zirconium monogermanide (space group Fm-3m, cubic) was studied in DFT-PBEsol, where its electronic density of states near the Fermi level (within about 0.2 eV) equals 0.251 states/eV per atom, its Fermi velocity averaged over the Fermi surface equals 4.675 10⁵ m/s, its GH equals 49.90 GPa, its VRH Young's modulus equals 131.5 GPa, its elastic tensor component C11 equals 290.4 GPa and its elastic tensor component C12 equals 34.88 GPa.
Within DFT-r2SCAN, ordered Ta0.4Nb0.6N (space group P-6m2, hexagonal) (-0.75% (0001) biaxial strain) is found to have a mean atomic volume of 11 Å³/atom.
Within DFT-r2SCAN, CdZn2HgSe2Te2 (space group Cmm2, orthorhombic) is found to have an enthalpy of formation of -0.5 eV/atom.
CaBaZr2O6 (space group P4/mmm, tetragonal) was studied in PW91 (remark: doubtful: it includes the strain energy of another functional's geometry), where its enthalpy of formation equals -3.4 eV/atom.
Within PBE0@PBE, ordered Hf0.25Zr0.75Se2 (space group P-4m2, tetragonal) (at 1 GPa) (remark: doubtful: the step to a band edge, which was taken from another method's bands, may not hold here) is found to have a computed bandgap energy of 1.7 eV.
BaFCl (space group F-43m, cubic) was studied in DFT-PBEsol, where its computed bandgap energy equals 5.9 eV.
Within DFT-r2SCAN, a sheet of WSSe (+0.8% biaxial strain in its plane) (remark: without LO-TO splitting) is found to have a highest-frequency Γ mode without LO–TO splitting of 415 cm^-1.
Within GLLB-SC, ordered AlAs0.25Sb0.75 (space group Cm, monoclinic) (+1.5% (010) biaxial strain) (remark: doubtful) is found to have an electron band mass of 0.14 m_0.